Calculated properties

Calculations on CeIrGe (Pnma) with DFT-r2SCAN yield a modulus of rigidity (G) of 40 GPa and a Young's modulus E of 108 GPa.
Calculations on Cu24Ta8OSe31 (R3m) with r2SCANh yield a computed electronic band gap E_g with SOC included of 2.33 eV, a crystal density of 6.17 g/cc and a formation energy ΔE_cp relative to the most competing phases of 24 meV/atom.